Computed values

orthorhombic YRh4Si2 (space group Pnma, no. 62), (101)-oriented surface, outermost layer Si, subsurface Rh by r2SCAN → directionally averaged tensile surface stress 1.4 N/m
Nb1.75Mo0.25O5 (space group C2/c), random alloy by r2SCAN → E_mix 9.4 meV/atom, interaction parameter Ω 0.302 eV per shared site, net magnetic spin moment μ_spin 0.04 μ_B/atom, density 5.27 g/cm3, excess volume relative to Vegard's law 0.0 %
Zr2Pt2GaBi (space group I-42d), (001) surface, ending in half a plane of Pt over Zr2GaBi by r2SCAN → out-of-plane displacement of outer platinum atoms (positive away from the slab centre) -0.43 Å
tetragonal CuInSiTe4 (space group I-4, no. 82), (110)-oriented surface, outermost layer CuInTe2, subsurface Te, from the bulk band edges by r2SCAN+rVV10 → E_vac − E_VBM 5.51 eV
orthorhombic La2Cu2O5 (space group Pbam, no. 55), (110)-oriented surface, outermost layer half a plane of O, subsurface La, from the bulk band edges by HSE06 → E_vac − E_VBM 4.61 eV
monoclinic InCrO4F (space group C2/m, no. 12), (001)-oriented surface, outermost layer O, subsurface Cr, from the bulk band edges by r2SCAN → EA 6.31 eV
cubic double perovskite Sr2AlNbO6, silicon at the aluminum position (Si_{Al}) by r2SCAN with HSE06 band edges (remark: further charges may be stable) → number of unpaired electrons (q = +1) 0.00, number of unpaired electrons (q = 0) 1
cubic Cs2LiLuCl6 (space group Fm-3m, no. 225), (110)-oriented surface, outermost layer half a plane of Cl, subsurface Cs2LiLuCl2 by r2SCAN+rVV10 → surface energy σ 0.32 J/m2
GaN0.933P0.067 (space group P6_3mc, no. 186), randomly mixed alloy by r2SCAN → E_mix 62.8 meV/atom, interaction parameter Ω 2.018 eV per shared site, density 5.94 g/cm3, excess volume relative to Vegard's law 0.0 %
cubic InAl3P4 (space group P-43m, no. 215), nickel at the indium position (Ni_{In}) by r2SCAN with HSE06 band edges → number of unpaired electrons (q = +1) 2, number of unpaired electrons (q = 0) 3, number of unpaired electrons (q = -1) 2, number of unpaired electrons (q = -2) 1
tetragonal SmMn2Si2 (space group I4/mmm, no. 139), (101)-oriented surface, outermost layer half a plane of Sm, subsurface Mn by r2SCAN (remark: 4f moments left out) → on-site magnetic moment μ of the outermost Mn atoms 3.65 μ_B
monoclinic MgCd2Te3 (space group Cc, no. 9), (010)-oriented surface, outermost layer Cd2Te2, subsurface MgCdTe2, from the bulk band edges by HSE06 → E_vac − E_VBM 6.02 eV
monoclinic Sr2Ge3O8 (space group C2/m, no. 12), lithium at the strontium position (Li_{Sr}) by r2SCAN with HSE06 band edges → emission FWHM at 300 K for electron capture in charge state 0 0.72 eV
monoclinic MgRuO4 (space group P2/c, no. 13), (001)-oriented surface, outermost layer half a plane of O, subsurface half a plane of O, O, MgRu, O, O, O and O, from the bulk band edges by r2SCAN → E_vac − E_VBM 6.27 eV
Sr2Hf3O8 (space group C2/m), Tm on Sr's site, in the growth that favours it most by r2SCAN with HSE06 band edges (remark: further charges may be stable) → defect formation enthalpy with the Fermi energy at midgap -1.02 eV
α-Mg2V2O7, oxygen-site vacancy (v_{O}), 4e (0.25, 0.14, 0.68), under optimal growth conditions for forming this defect by r2SCAN with HSE06 band edges (remark: further charges may be stable) → defect formation enthalpy with the Fermi energy at midgap 1.55 eV
quartz (SiO2) (space group P3_221, no. 154), gallium at the silicon position adjacent to tin at the silicon position (Ga_{Si}–Sn_{Si}) by HSE06 (remark: some electrons of Ga_Si–Sn_Si(-2) may be the host's own) → charge-state transition level (1−/2−) referenced to the VBM 7.20 eV, charge-state transition level (1−/2−) under the CBM 0.58 eV
Ti0.25Sc0.75B2 (space group P6/mmm, no. 191), randomly mixed alloy by r2SCAN → E_mix 16.7 meV/atom, interaction parameter Ω 0.268 eV per shared site, density 3.86 g/cm3, excess volume relative to Vegard's law -0.1 %
orthorhombic BaIn2Se4 (space group Fddd, no. 70), (011)-oriented surface, outermost layer 4 Se, subsurface In, from the bulk band edges by r2SCAN+rVV10 → E_vac − E_VBM 6.15 eV
trigonal NiCoAsO6 (space group P-31c, no. 163), (2-1-12)-oriented surface, outermost layer half a plane of NiO2, subsurface 2 O by r2SCAN → directionally averaged tensile surface stress 0.4 N/m
Sr4Bi2O (space group I4mm), neutral Sr vacancy, site 4b at 0 0.5 0.16, Sr-rich by r2SCAN+rVV10 → defect formation energy 3.43 eV
monoclinic BiO2 (space group C2/c, no. 15), (100)-oriented surface, outermost layer half a plane of Bi, subsurface O by r2SCAN → surface energy σ 0.67 J/m2
monoclinic Ca3Si2P4 (space group P2_1/c, no. 14), (010)-oriented surface, outermost layer Ca2P, subsurface P, from the bulk band edges by r2SCAN → E_vac − E_VBM 4.42 eV
hexagonal Sc5Sn3Si (space group P6_3/mcm, no. 193), (0001)-oriented surface, outermost layer Sc2Si, subsurface Sc3Sn3 by r2SCAN → WF 2.85 eV